DFT results

Q: What does r2SCAN+rVV10 give for the reaction O-AlMe2* + AcOH → O-AlMe(OAc)* + CH4 (co-reactant's ligand exchange; following O-H* + AlMe3 → O-AlMe2* + CH4; the grafted Al is bonded to one O and one OH of the surface) on α-cristobalite SiO2(101) with 4.9 single silanols per nm² (1.63 nm² cell) (remark: charges from the smooth valence density)?
A: The transition-state Bader charge of the reacting aluminum atom is 2.39 e, the transition-state Bader charge of the reacting carbon atom is -0.69 e and the transition-state Bader charge of the reacting hydrogen atom is 0.51 e.

Q: What does r2SCAN+rVV10 give for the ligand transfer F* + GeCl4 → Cl* + GeFCl3, which hands Cl to a top Al atom (originally bonded to 4 F and 2 O) on amorphous AlOF (1.39 nm² cell) (remark: one site of one small amorphous model; the starting site has a lower form)?
A: The transition-state Bader charge of the reacting Al atom is 2.62 e, the transition-state Bader charge of the reacting F atom is -0.82 e, the transition-state Bader charge of the reacting Ge atom is 2.06 e and the transition-state Bader charge of the reacting Cl atom is -0.69 e.